Computed values

Task: estimate the HSE06 (relaxed in HSE06) result for O vacancy in amorphous Ga–Zn–O with a cation ratio Ga:Zn of 5:1 (remark: a learned potential made the glass; not checked against measurements; the RPA puts such levels lower in energy).
Answer: std. dev. over samples of the +2/0 transition energy level, most stable site for each charge 0.12 eV

Task: estimate the HISS result for interstitial H in amorphous In-Ga-Sn oxide (In:Ga:Sn = 4:1:1) (remark: a learned potential made the glass; not checked against measurements).
Answer: inter-sample SD of the (+1/-1) defect transition level from each charge state's minimum-energy site (non-hydride configurations excluded at q = -1) 0.11 eV